With HSE06, we obtain for the RhCu5(010) surface (C2/m) (5.4 Å thick) a theoretical band-gap energy of 0.00 eV.

Calculations on the ZrNbNiP(010) surface (P21/m) (5.3 Å thick) with LDA yield a DOS near EF (about ±0.2 eV) of 1.016 states/eV per atom.

With r²SCAN, we obtain for Zn on the Cu site (Zn_Cu) in VAu6Cu (Pmmm) (1-in-4 replacement) a total magnetic moment per cell of 0.000 Bohr magnetons and a maximum site-projected spin moment of 2.799 Bohr magnetons.

Calculations on the (100) surface of La2Sc2BiSb (I4mm) (6.8 Å film) with r²SCAN yield a workfunction of 3.18 eV.